[DFT-r2SCAN] Ba2Ag2SeSF2 (P4mm, #99): percent change of axes for 1 percent of volume (a) = 0.26, percent change of axes for 1 percent of volume (c) = 0.48
[DFT-r2SCAN] CuAu-ordered In0.5Ga0.5P: percent change of axes for 1 percent of volume (a) = 0.35, percent change of axes for 1 percent of volume (c) = 0.31
[DFT-r2SCAN] CaTiO3 (calcium titanate) (Cmcm, #63): percent change of axes for 1 percent of volume (a) = 0.37, percent change of axes for 1 percent of volume (b) = 0.31, percent change of axes for 1 percent of volume (c) = 0.32
[DFT-r2SCAN] Na2GeTeO6 (P-31c, #163): percent change of axes for 1 percent of volume (a) = 0.19, percent change of axes for 1 percent of volume (c) = 0.62
[DFT-r2SCAN] BaAgSF (P4/nmm, #129): percent change of axes for 1 percent of volume (a) = 0.27, percent change of axes for 1 percent of volume (c) = 0.45
[DFT-r2SCAN] Sr3GaN3 (P63/m): percent change of axes for 1 percent of volume (a) = 0.36, percent change of axes for 1 percent of volume (c) = 0.27
[r2SCAN+rVV10] ordered AgAlTe0.5Se1.5 (C2, #5): percent change of axes for 1 percent of volume (a) = 0.41, percent change of axes for 1 percent of volume (b) = 0.33, percent change of axes for 1 percent of volume (c) = 0.24
[DFT-r2SCAN] Ga7AlO12 (P-1): percent change of axes for 1 percent of volume (a) = 0.34, percent change of axes for 1 percent of volume (b) = 0.38, percent change of axes for 1 percent of volume (c) = 0.29